Calculated properties

compound & symmetry & case & functional & mean outward relaxation of the nearest neighbours around the defect [Å] & maximum atomic displacement in the host lattice [Å] \\
\hline
antiperovskite InLa₃N & - & neutral vacancy on the In sublattice, 40-atom supercell & r2SCAN & 0.077 & 0.077 \\
Ga3AlAs4 & P-4m2 & neutral Ga vacancy (site 2 of 2), under +1% of biaxial strain in the (001) plane, 32-atom cell & PBEsol & -0.226 & 0.238 \\
Ga₅InTe₆ & Cm, No. 8 & neutral vacancy on the Ga sublattice (site 5 of 5), 36-atom supercell & PBE+D3(BJ) & -0.285 & 0.752 \\
Al₂O₃ & R3m, No. 160 & neutral vacancy on the Al sublattice (5-fold site), 35-atom supercell & r2SCAN & 0.056 & 0.263 \\